Formula & System & Method & Remark & Activation barrier (from the adsorbed state) [eV] & Transition-state energy (relative to the separated reactants) [eV] & Reverse barrier (from the adsorbed products) [eV] & Overall barrier (largest rise from any state to a later one, desorption included) [eV] \\
\hline
F/Si(110) at a coverage of one F on every top-layer Si atom & etch step (*Si)(*SiF)2SiF + MeOH(g) → (*Si)(*SiF)2Si(OCH3) + HF(g) (MeOH replacing F), supercell cross-section 1.25 nm² & HSE06-D3(BJ)//r2SCAN+rVV10 & r2SCAN+rVV10 missed its lab check on barriers & 1.21 & 0.76 & 0.59 & 1.21 \\